Calculated properties

We ran HSE06 + spin-orbit coupling on the interface of In$_x$Ga$_{1-x}$As (x = 0.5625) with In$_{0.75}$Ga$_{0.25}$As$_{0.5}$P$_{0.5}$ on a (001) In$_{0.875}$Al$_{0.125}$As substrate and found that its electron barrier from the first layer into the second is 0.179 eV, its hole barrier from the first layer into the second is 0.174 eV, its calculated first layer's gap is 0.329 eV and its calculated second layer's gap is 0.682 eV.
When BaSnO$_3$(110) (Pm$\bar{3}$m) covered by CuAlS$_2$(110) (I$\bar{4}$2d) is calculated with r²SCAN+rVV10 with HSE06 band edges, the valence offset (film less substrate) is 2.27 eV and the conduction offset (film less substrate) is 2.82 eV.
When Pd(111) on Li2O(111) (antifluorite structure) is calculated with r²SCAN+rVV10 (remark: this method failed a lab check: a work of adhesion's change between two substrates), the work of separation is 0.830 J/m², the work of adhesion (at most twice the metal's surface energy) is 0.828 J/m² and the contact angle is 124 degrees.
We ran r²SCAN+rVV10 on the HfRu(110) (Pm$\bar{3}$m)/TaN(100) (Fm$\bar{3}$m) interface and found that its work of separation is 3.64 J/m², its shortest distance across is 2.38 Å and its contact potential is 1.36 eV.
When the WSi$_2$(001) (I4/mmm)/CdTe(100) (F$\bar{4}$3m) contact is calculated with r²SCAN+rVV10 with HSE06 band edges (remark: this method failed a lab check: a barrier's change between two metals on one substrate), the electron barrier is 0.391 eV and the hole barrier is 0.900 eV.
When ZnSe(110) (F$\bar{4}$3m) covered by GaN(11$\bar{2}$0) (P6$_3$mc) is calculated with r²SCAN+rVV10 with HSE06 band edges, the valence offset (film less substrate) is -0.812 eV and the conduction offset (film less substrate) is 0.0455 eV.
When Rh(111) on LaScO3(100) (orthorhombic perovskite structure) is calculated with r²SCAN+rVV10 with HSE06 band edges, the electron barrier is 2.81 eV.
We ran r²SCAN+rVV10 with HSE06 band edges on CaF$_2$(111) (Fm$\bar{3}$m) covered by CdBr$_2$(0001) (P6$_3$mc) [4H polytype] and found that its valence offset (film less substrate) is 1.56 eV and its conduction offset (film less substrate) is -4.04 eV.
We ran r²SCAN on NbWNi$_6$ in Pmm2 and found that its density is 11.07 g/cm³, its energy above competing phases is -5 meV/atom, its cohesive energy is 5.47 eV/atom and its states at Fermi level is 0.58 per eV per atom.
We ran r²SCAN+rVV10 with HSE06 band edges on BaF$_2$(110) (Fm$\bar{3}$m) covered by Cu$_3$TaS$_4$(110) (P$\bar{4}$3m) and found that its valence offset (film less substrate) is 4.33 eV and its conduction offset (film less substrate) is -1.66 eV.
When the ScAl$_3$(100) (Pm$\bar{3}$m)/V$_2$Se$_9$(110) (C2/c) contact is calculated with r²SCAN+rVV10 with HSE06 band edges (remark: this method failed a lab check: a barrier's change between two metals on one substrate), the electron barrier is 0.638 eV and the hole barrier is 0.896 eV.
We ran HSE06 + spin-orbit coupling on the interface of Al$_x$Ga$_{1-x}$N (x = 0.0625) with In$_x$Al$_{1-x}$N (x = 0.125) on a (0001) AlN substrate (remark: this method failed a lab check: barrier for holes) and found that its hole barrier from the first layer into the second is 0.487 eV.